Ti2CO2 in I-4m2, +3% uniaxial strain along [100] by PBE -> strain-induced change in total energy 6.152 meV atom⁻¹, uniaxial stress σ (positive in tension) 4.798 GPa
c-boron phosphide, -1% uniaxial strain along [111] by PET-OMat-S (machine-learned potential) -> strain-induced change in total energy 1.332 meV atom⁻¹, uniaxial stress σ (positive in tension) -3.707 GPa
Zr2Nb4C3N3 in P3m1, -2.4% biaxial strain in the (10-10) plane by SevenNet-0 (machine-learned potential) -> strain-induced change in total energy 16.68 meV atom⁻¹, avg. in-plane stress (+ = tension) -9.553 GPa
SnGe7Si4 in Cm, -2.25% biaxial strain in the (010) plane, other dimensions held by GFN1-xTB (tight binding) -> strain-induced change in total energy 13.95 meV atom⁻¹, avg. in-plane stress (+ = tension) -4.322 GPa
GaB2P3 in Cmc21, +1.2% biaxial strain in the (100) plane by CHGNet 0.3.0 (machine-learned potential) -> strain-induced change in total energy 1.899 meV atom⁻¹, avg. in-plane stress (+ = tension) 1.604 GPa
PtNiSi2 in Pmc2_1, +1.5% shear strain between [100] and [010] by PET-OMAD-S (machine-learned potential) -> strain-induced change in total energy 0.924 meV atom⁻¹, tangential stress 1.495 GPa
FeNiB2 in P2_1/m, +1.5% uniaxial strain along [100] by MACE-MPA-0 (machine-learned potential) -> strain-induced change in total energy 1.676 meV atom⁻¹, uniaxial stress σ (positive in tension) 4.395 GPa
CdMg3S2Se2 in Cmm2, +0.75% biaxial strain in the (001) plane by PET-OMAD-S (machine-learned potential) -> strain-induced change in total energy 0.373 meV atom⁻¹, avg. in-plane stress (+ = tension) 0.309 GPa
Na3Cl2Br in I4/mmm, +1% biaxial strain in the (110) plane by SevenNet-0 (machine-learned potential) -> strain-induced change in total energy 0.700 meV atom⁻¹, avg. in-plane stress (+ = tension) 0.445 GPa
gallium oxide in R-3, +2.4% uniaxial strain along [0001] by GFN1-xTB (tight binding) -> strain-induced change in total energy 2.777 meV atom⁻¹, uniaxial stress σ (positive in tension) 3.441 GPa
epsilon-FeSi in P213, +2% biaxial strain in the (111) plane, other dimensions held by SevenNet-l3i5 (machine-learned potential) -> strain-induced change in total energy 11.27 meV atom⁻¹, avg. in-plane stress (+ = tension) 7.824 GPa
BaPbHf2O6 in Pmm2, +2.4% uniaxial strain along [001], other dimensions held by MACE-MPA-0+D3(BJ) (machine-learned potential) -> strain-induced change in total energy 6.540 meV atom⁻¹, uniaxial stress σ (positive in tension) 5.527 GPa
HfZr2N3 in P-3m1, -3% biaxial strain in the (0001) plane by SevenNet-l3i5 (machine-learned potential) -> strain-induced change in total energy 29.16 meV atom⁻¹, avg. in-plane stress (+ = tension) -13.37 GPa
RuPt4 in I4/mmm, -1.5% biaxial strain in the (001) plane by SevenNet-0 (machine-learned potential) -> strain-induced change in total energy 4.318 meV atom⁻¹, avg. in-plane stress (+ = tension) -3.064 GPa
CeNiSi2 in Cmcm, -3% biaxial strain in the (001) plane, other dimensions held by MACE-MPA-0 (machine-learned potential) -> strain-induced change in total energy 26.42 meV atom⁻¹, avg. in-plane stress (+ = tension) -8.829 GPa
Al2PAs in P3m1, -1.6% uniaxial strain along [0001] by PBEsol -> strain-induced change in total energy 2.510 meV atom⁻¹, uniaxial stress σ (positive in tension) -2.278 GPa
TiSn2S2Se4 in P3m1, -1% uniaxial strain along [11-20] by PBE+D3(BJ) -> strain-induced change in total energy 0.814 meV atom⁻¹, uniaxial stress σ (positive in tension) -1.099 GPa
SrMnCoAs2 in I-4m2, +0.8% biaxial strain in the (001) plane by PBEsol (remark: doubtful) -> strain-induced change in total energy -1.175 meV atom⁻¹
ScAlN2 in P3m1, +3% biaxial strain in the (0001) plane by PET-OMAD-S (machine-learned potential) -> strain-induced change in total energy 9.391 meV atom⁻¹, avg. in-plane stress (+ = tension) 2.425 GPa
H3Cu2O3Cl in R-3m, +0.8% biaxial strain in the (10-10) plane by MACE-MPA-0 (machine-learned potential) -> strain-induced change in total energy 0.266 meV atom⁻¹, avg. in-plane stress (+ = tension) 0.505 GPa
TaMoCo2 in Cmmm, +3.6% shear strain between [001] and [100] by PET-OMat-S (machine-learned potential) -> strain-induced change in total energy 0.966 meV atom⁻¹, tangential stress 0.639 GPa
CsTlP2S6 in Imm2, +2.4% biaxial strain in the (100) plane, other dimensions held by PBEsol -> strain-induced change in total energy 2.298 meV atom⁻¹, avg. in-plane stress (+ = tension) 0.609 GPa
SnGe2O6 in C2, -2.4% biaxial strain in the (001) plane by PBE -> strain-induced change in total energy 3.589 meV atom⁻¹, avg. in-plane stress (+ = tension) -1.283 GPa
Hf5CN4 in R-3m, +3% biaxial strain in the (0001) plane, other dimensions held by MACE-MPA-0 (machine-learned potential) -> strain-induced change in total energy 38.88 meV atom⁻¹, avg. in-plane stress (+ = tension) 16.22 GPa
ZrSnS4, sheet, -1% uniaxial strain in its plane, at right angles to a shortest lattice vector by MACE-MPA-0 (machine-learned potential) -> strain-induced change in total energy 0.801 meV atom⁻¹, uniaxial stress (tension positive) -0.649 N/m
NaLiC2 in Imm2, +3% biaxial strain in the (010) plane by PW91 -> strain-induced change in total energy 3.470 meV atom⁻¹, avg. in-plane stress (+ = tension) 1.203 GPa
tetragonal barium titanate in P4mm, +1.2% uniaxial strain along [001] by PBE -> strain-induced change in total energy 0.180 meV atom⁻¹, uniaxial stress σ (positive in tension) 0.567 GPa
silver plumbite in C2/c, -1% uniaxial strain along [100] by PBE -> strain-induced change in total energy 0.258 meV atom⁻¹, uniaxial stress σ (positive in tension) -0.374 GPa
Ga4TeSe3 in P3m1, -1% biaxial strain in the (0001) plane by PBE+D3(BJ) -> strain-induced change in total energy 1.695 meV atom⁻¹, avg. in-plane stress (+ = tension) -1.069 GPa
trigonal selenium, -3.6% biaxial strain in the (10-10) plane, other dimensions held by PBE+D3(BJ) -> strain-induced change in total energy 21.61 meV atom⁻¹, avg. in-plane stress (+ = tension) -4.255 GPa
cubic strontium titanate, +1% uniaxial strain along [001] by vdW-DF -> strain-induced change in total energy 0.674 meV atom⁻¹, uniaxial stress σ (positive in tension) 2.226 GPa
wurtzite-derived magnesium germanium nitride, +1.5% biaxial strain in the (001) plane by PET-OMat-S (machine-learned potential) -> strain-induced change in total energy 5.185 meV atom⁻¹, avg. in-plane stress (+ = tension) 4.473 GPa